Calculated properties

We ran DFT-LDA on GeSc4Te7 [P-3m1, no. 164] and found that its calculated smallest direct gap is 0.970 eV.
We ran r2SCAN meta-GGA on ordered Hg0.5Zn0.5S [P3m1, no. 156] (at 1 GPa) and found that its calculated smallest direct gap is 0.668 eV.